Simulation summary

Q: What does r2SCAN+rVV10 give for a free-standing 2D crystal of chromium tribromide (isotropic in-plane strain of +1%) (remark: doubtful)?
A: The electron affinity is 4.96 eV.

Task: estimate the MS2 result for a free-standing 2D crystal of HfSnS2Se2 (remark: doubtful).
Answer: electron affinity 6.14 eV

Task: estimate the PBE+D2 result for a sheet of InSe.
Answer: electron affinity 4.12 eV

Task: estimate the GGA-PBE result for a free-standing 2D crystal of hafnium diselenide (uniaxially strained in-plane by +0.8%, normal to a shortest lattice vector).
Answer: electron affinity 5.06 eV